DFT results

1. one Xe atom on free-standing graphene with a C6-ring vacancy, at the top of the permeation barrier: RPBE-D3(0) on r²SCAN+rVV10 geometries magnitude of the largest atomic moment opposing the main one, in its PAW sphere 0.49 μB, max. local moment magnitude (PAW sphere) 0.49 μB
2. atomic hydrogen (one atom) on a freestanding monolayer h-BN nanosheet with a single B-site vacancy, at the top of the permeation barrier: HSE06-D3(BJ) on r²SCAN+rVV10 geometries (remark: the top is no saddle, but the path's highest minimum) magnitude of the largest atomic moment opposing the main one, in its PAW sphere 0.61 μB, max. local moment magnitude (PAW sphere) 0.61 μB, calculated electronic bandgap at the Gamma point (periodic sheet, 71 atoms) 2.44 eV